We ran r²SCAN on ScNi2Pt9CuZn3 [Pmmm] and found that its mean atomic volume is 14.3 Å³ per atom. We ran HSE on Zn3(OH)2Se2 [Fdd2] and found that its theoretical E_gap is 1.90 eV. When the (01-12) surface of Ti6Ru6OsAl [R-3] is calculated with r²SCAN, the surface energy is 3.08 J/m2. We ran r2SCAN+rVV10 on Nd2Se2S [Pnma] (remark: 4f moments left out) and found that its total magnetic moment per atom is 0.00 μB per atom. We ran r2SCAN+U on a neutral vanadium vacancy defect (Va_V) in aluminum vanadium oxide (Al2VO4) [P4122] (V-rich chemical potentials) and found that its energy of formation is 0.83 eV. When RbCa7W7ReO32 [P2] is calculated with r2SCANh, the ΔE_f is -2.72 eV/atom. We ran r²SCAN on Sc12Co6Bi intermetallic [Im-3] (remark: the magnetic order is undecided) and found that its total magnetic moment per atom is 0.00 μB per atom. We ran r²SCAN on titanium sulfide (Ti13S24) [P-1] and found that its elongation of the equilibrium morphology is 1.07, its flatness of the crystal's equilibrium form is 2.22, its Wulff area fraction of the main facet family is 37 %, its mean specific surface energy of the Wulff polyhedron is 0.37 J/m2, its energy of formation of a 5 nm nanocrystal is -1.471 eV/atom and its Wadell sphericity of the Wulff polyhedron is 0.82. When the (11-24) facet of barium gold germanide (BaAuGe) [P63/mmc] is calculated with r²SCAN, the surface energy is 0.65 J/m2. We ran r²SCAN on CuAu2Hg2 intermetallic [I4/mmm] and found that its mean atomic volume is 19.1 Å³ per atom. We ran r²SCAN on the (201) facet of hafnium germanide (Hf3Ge) [P42/n] and found that its workfunction is 3.65 eV. When an interstitial hydrogen atom (H_i) in ordered InAs0.25P0.75 [Amm2] is calculated with r2SCAN+rVV10, against HSE06's band edges, the trap depth of the deepest defect level, relative to the nearest band edge is 0.09 eV, the position of the defect's donor level below E_CBM is 0.09 eV, the E_A − E_V is 1.01 eV and the formation energy of H_i⁺ at the VBM is 0.97 eV.